GaAl3P2As2 (Cmm2), neutral P-on-As antisite, 32-atom cell, from the pure elements; PET-OMat-S+D3(BJ) (machine-learned potential); formation enthalpy -0.32 eV